crystal, case, theory, remark, result
"O-vacancy defect with NH added, near the a-SiO₂/a-InGaZnO₄ heterointerface", "within non-crystalline InGaZnO₄, 0.7 Å from interface no. 2", HSE06 hybrid DFT, one site in one model; not checked against measurements, "free-radical NH binding energy (positive for binding), total charge 0 unchanged 5.78 eV"
an O vacancy with added NH near the interface of amorphous La2O3 on amorphous SiO2, 0.5 Å into the amorphous La2O3 from interface 1, r2SCAN meta-GGA, one site in one model; the passivant doesn't stay bonded at the defect; includes a wider rearrangement of the stack; its depth differs with its charge; not checked against measurements, binding energy with respect to the gas-phase NH radical (positive when bound) for E_F at the conduction band edge of amorphous La₂O₃ 6.85 eV